Computed values

compound & functional & remark & log10 of an upper bound on the high-pressure rate constant in s⁻¹ at 200 °C & log10 of an upper bound on the high-pressure rate constant in s⁻¹ at 300 °C & log10 of an upper bound on the high-pressure rate constant in s⁻¹ at 400 °C \\
\hline
the gas-phase reaction AsH3 → AsH2 + H & a collision-limit estimate on r2SCAN-D4//PBE0-D3(BJ) & not checked against measurements & -16.7 & -10.8 & -6.7 \\
the gas-phase reaction AsBr3 → AsBr2 + Br & a collision-limit estimate on r2SCAN-D4//PBE0-D3(BJ) & not checked against measurements & -10.5 & -5.7 & -2.4 \\
gas-phase reaction ZrMe → Zr + Me & a collision-limit estimate on r2SCAN-D4//PBE0-D3(BJ) & not checked against measurements; a ground state's spin is unsure; spin-orbit coupling is treated only roughly & -12.4 & -7.6 & -4.1 \\
the gas-phase reaction InMe2(CH2SiMe3) → InMe2 + CH2SiMe3 & a collision-limit estimate on ωB97M(2)//PBE0-D3(BJ) & not checked against measurements & -10.9 & -5.5 & -1.7 \\